Task: estimate the ωB97M-V/C-PCM//B3LYP-D4 result for the aqueous oxidation of the Si-Si bond of Si(SiH3)(PH2)(OH)-SiH3 (a cluster model of silicon with phosphorus) by HO2⁻ (3 further explicit waters, etchant at 1 mol/L, multistep oxidation) (remark: this method missed its lab check).
Answer: Gibbs energy of activation at 25 °C taken as the largest increase from the reactants or any preceding minimum 32.6 kJ/mol and lg(k/s⁻¹) per bond from Eyring theory at 25 °C and c(etchant) = 1 mol/L 7.1

Q: What does ωB97M-V//ωB97X-D3(BJ) give for the gas-phase dissociation SiCl3(OtBu)⁻ → SiCl3⁻ + OtBu (remark: not checked against measurements)?
A: The dissociation energy (T = 0 K) is 2.35 eV.

Q: What does r2SCAN on HSE06 geometries give for the H interstitial in theta-Al₂O₃ (charge 0, spin 1/2, about Cs symmetry, nucleus: O with 3 Al at 1.77 to 1.87 Å, 2.21 Å from the atom with the most spin, mean of 2 alike) (remark: this charge is never the stable one)?
A: The ¹⁷O nuclear quadrupole coupling e²Qq/h is 2.76 MHz and the local spin population from Voronoi analysis is 0.042 electrons.

Task: estimate the transition-state theory on ωB97M-V//r2SCAN+rVV10 result for the reaction AsH3 → AsH2* + H* (with the H going to the surface's O) on amorphous HfO₂ with 6.7 OH per 100 Å² of surface (at a gas pressure of 10 Pa, in a 1.19 nm² simulation cell) (remark: r2SCAN+rVV10 missed its lab check on sticking probabilities; one patch of a glass that a learned potential made; other bonds change too).
Answer: Arrhenius activation energy Ea with the adsorbed state as initial state, T = 250 °C 0.93 eV, lg(k/s⁻¹) for the reaction starting from the adsorbed state, 250 °C 2.8, log10 of the reverse rate constant in s⁻¹ at 250 °C 11.5 and log10 of the site-normalized forward reaction rate in s⁻¹ at 250 °C, treating the reaction as irreversible -3.0

Q: What does HSE06-D3(BJ)//r2SCAN+rVV10 give for the reaction O-H* + Mo(NtBu)2(NMe2)2 → O-Mo(NtBu)2(NMe2)* + HNMe2 (Mo(NtBu)2(NMe2)2 = bis(tert-butylimido)bis(dimethylamido)molybdenum) at a full inhibitor layer of butylphosphonic acid (bound by BuPO3H2 + OH* → PC4H10O3* + H2O; 3.4 per nm²), less one molecule per cell, on amorphous SiO₂ with 4.1 OH per 100 Å² of surface (1.45 nm² supercell) (remark: not checked against measurements; one patch of a glass that a learned potential made; the slab has a lower form)?
A: The reaction energy to the adsorbed products, relative to the separated reactants is -0.18 eV and the overall energy change of reaction from isolated reactants to isolated products is 0.90 eV.

Task: estimate the RPBE ΔSCF on r2SCAN+rVV10 geometries result for an N atom (bonded to H, N and C) of gaseous 1,3-diisopropyltriazene (Htriaz) (molecule in vacuo).
Answer: binding energy Eb of the nitrogen 1s level with respect to the vacuum level on a scale anchored to one measured peak 405.32 eV and ΔEB(N 1s) relative to N bound to 3 H in NH₃(g) -0.20 eV

Task: estimate the r2SCAN with semicore states result for an O atom (bonded to 1 In, 2 Ga and 1 Zn at 1.83 to 2.31 Å) in amorphous InGaZnO₄ (defect-free quenched configuration #8) (remark: such values missed their lab check; a learned potential made the glass).
Answer: ¹⁷O QCC (C_Q) -1.99 MHz

Task: estimate the BEEF-vdW on rescaled rev-vdW-DF2 geometries result for Mo(100) with one top-layer Mo atom replaced by F (F moves off-site on relaxation) (remark: the same calculation in rev-vdW-DF2 missed its lab check on pure metals; metastable, as the impurity lies lower away from the site).
Answer: reaction energy for substituting F for Mo, consuming HF(g) and yielding ½ H₂(g) and Mo(s) -0.45 eV and segregation energy ΔE_seg referenced to a like site 4.6 Å beneath the surface (negative values favour this site) -4.65 eV

Q: What does r2SCAN+rVV10 give for Ta(NtBu)(NEt2)3 adsorbed on β-Si3N4(0001) with 6.0 NH2 and 6.0 NH per nm² (molecularly adsorbed at 0.67 per nm²)?
A: The Q_Bader(adsorbate), net is -0.01 e and the vacuum level shift ΔE_vac due to adsorption is -0.06 eV.

Task: estimate the r2SCAN ΔSCF on HSE06 geometries result for a Hf atom (bonded to 6 O at 2.03 to 2.12 Å; 2.8 Å into the amorphous HfO2 from the interface) in a stack of non-crystalline HfO₂ layer over a non-crystalline In₂O₃ underlayer (remark: atoms' shifts narrowly missed their lab check; one small model of the interface; the frozen core made Hf's shifts 21% too large in test molecules).
Answer: Hf 4f core-electron binding energy shift (ΔCEBE), with the a-HfO₂ interior average set to zero -0.56 eV

Q: What does ωB97M-V/SMD//B3LYP-D4 with no outer waters give for the complexation of aqueous [Si(OH)₄] by C₂H₅NO₂ to form [Si(C₂H₄NO₂)(OH)₃] with loss of H₂O (ligand, in any protonation state: acetohydroxamate) (remark: not checked against measurements, and ωB97M-V/SMD's mean absolute error on binding constants is 8.1 log units)?
A: The base-10 logarithm of the equilibrium constant at 25 °C is -1.5 and the ΔG°_rxn(25 °C) is 8.5 kJ/mol.

Task: estimate the LC-ωPBE-D3(BJ)/SMD//B3LYP-D4 result for the aqueous oxidation of the Si-Si bond of Si(OH)2-Si on an edge of a ten-atom cage cut from silicon and capped with H, as on a (100) face (a cluster model of silicon) by H2O2 (3 further explicit waters, etchant at 1 mol/L, multistep oxidation) (remark: this method missed its lab check).
Answer: Gibbs energy of activation at 25 °C taken as the largest increase from the reactants or any preceding minimum 98.5 kJ/mol and lg(k/s⁻¹) per bond from Eyring theory at 25 °C and c(etchant) = 1 mol/L -4.5

Task: estimate the optB88-vdW//r2SCAN+rVV10 result for trimethylaluminium adsorbed on a full inhibitor layer of butanethiol (bound by BuSH → C4H9S* + ½ H2; 5.7 per nm²), less one molecule per cell, on bare (0001) face of ruthenium (1.57 nm² supercell) (remark: not checked against measurements).
Answer: E_ads of the molecule (negative = bound) -0.56 eV

Q: What does HSE06 ΔSCF on r2SCAN+rVV10 geometries give for a C atom (in C12H33HfN4; bonded to 3 H and C; C-C 1.51 Å) of reacted Hf(NEtMe)4 (turned into C12H33HfN4 (with H from the slab, on O)) on Si(100)-(2×1) with every dimer capped by one OH and one H, the OH groups aligned on one side of the row (adsorbed at a surface density of 0.42 × 10¹⁴ per cm²) (remark: its lab check passed, but had no case like this; other products may be lower)?
A: The C 1s binding energy (referenced to the vacuum level of the adsorbate-free surface, calibrated to one measured line) is 289.76 eV.

Q: What does LAK on r2SCAN geometries give for an O atom (bonded to 3 Ga; 2.43 Å from the defect) at an O vacancy holding two H (charge +2; as one H on metal and a hydroxyl; the missing O was bonded to 3 Ga; nearest metals Ga at 1.8 Å, Ga at 1.9 Å, Ga at 2.4 Å, Ga at 3.1 Å and Ga at 3.5 Å) in amorphous Ga₂O₃ (remark: such values missed their lab check; a learned potential made the glass)?
A: The ¹⁷O QCC (C_Q) is 6.15 MHz.

Task: estimate the r2SCAN result for layered hexagonal (held flat) AlN with Sc on 33.3% of the cation sites, with the dopants filling adjacent basal planes in turn (stress-free, Al32Sc16N48 cell) (remark: the same calculation in HSE06 missed its lab check).
Answer: computed VBM–CBM gap (counting any defect levels) 2.54 eV

Q: What does PBE0-D3(BJ)/SMD//B3LYP-D4 give for the aqueous cleavage of the Zn-O bond of Zn(OH)(H2O)2-OGa(OH)2(H2O) (a cluster model of an oxide of In, Ga, Zn or Sn, such as IGZO or ITO) by acid hydrolysis with H3O⁺ (3 further explicit waters, etchant at 1 mol/L, hydrolysis) (remark: this method missed its lab check; the change with temperature is unreliable; the metal has fewer neighbors than in many solids, so may react far more easily than its film; the metal may hold too few waters; ωB97M-V's barriers on metals are below measured ones; forms with a further bridge, which can be much lower, were left out)?
A: The lg(k/s⁻¹) per bond from Eyring theory at 80 °C and c(etchant) = 1 mol/L is 10.8 and the lg(k/s⁻¹) per bond from Eyring theory at 160 °C and c(etchant) = 1 mol/L is 11.1.

Q: What does r2SCAN+rVV10 give for the reaction HF(g) → F(surface) + 1/2 H2(g) on GaN(101̄0) slab, initially bare, with F surface coverage of 6.1 atoms per square nanometre (0.99 nm² surface cell) (remark: not checked against measurements; a rebuilt layer, which a real surface needn't reach)?
A: The mean ΔE_rxn from zero up to this coverage is -0.52 eV.

Q: What does RPBE//rev-vdW-DF2 give for AlH(N(CH₃)₃)* decomposition to AlH* and N(CH₃)₃* over Pt(111) (remark: this method puts whole depositions too far uphill; a pose with a barely broken bond is lower)?
A: The reaction energy for separately adsorbed reactants and products is 0.30 eV.

Task: estimate the r2SCAN result for an O atom (bonded to 3 In and 1 Ga; 3.89 Å from the defect) at an O vacancy holding one H (charge -1; as H on metal; the missing O was bonded to 3 In and 1 Ga; nearest metals Ga at 2.3 Å, In at 2.3 Å, In at 2.4 Å, In at 2.5 Å and Zn at 3.1 Å) in a-In–Ga–Zn–O with cation ratio In:Ga:Zn = 1:2:1 (remark: such values missed their lab check; a learned potential made the glass; it may ionize in a larger cell; metals trap two of the electrons, and in HSE06 such forms are almost never as stable as charge +1; includes a lasting rearrangement of the glass).
Answer: ¹⁷O QCC (C_Q) 2.98 MHz and quadrupolar asymmetry parameter ηQ 0.10

Q: What does ωB97M-V//ωB97X-D3(BJ) give for the gas-phase dissociation GeMeCl⁺ → GeMe + Cl⁺ (remark: not checked against measurements)?
A: The dissociation energy (T = 0 K) is 8.37 eV.

Task: estimate the RPBE//r2SCAN+rVV10 result for the ligand transfer F* + Hacac → acac* + HF, which hands acac to a top La atom (originally bonded to 9 F) on LaF3(0001) (1.33 nm² cell) (remark: r2SCAN+rVV10 missed its lab check on barriers; a higher saddle may lie on the way; a lower path may exist; other bonds change too).
Answer: Ea from the adsorbed state 0.74 eV, ETS − E_separated reactants 0.78 eV and ETS − E_products(ads) 0.24 eV

Q: What does r2SCAN-D4//PBE0-D3(BJ) give for the gas-phase reaction ZrCp2Me2 + NH3 → ZrCpMe2(NH2) + CpH (remark: not checked against measurements; the barrier from the reactants' complex may be much higher)?
A: The ΔH‡ (298 K), one step, relative to separated reactants is 131.8 kJ/mol.

Task: estimate the PBEsol result for wurtzite-type GaN with calcium substituted on 4.17% and zirconium on 4.17% of the cation sites (zero pressure, one Ga₄₄Ca₂Zr₂N₄₈ SQS) (remark: not checked against measurements).
Answer: basal-plane static dielectric constant at fixed strain 10.59 and κ33 (static, fixed strain) 12.13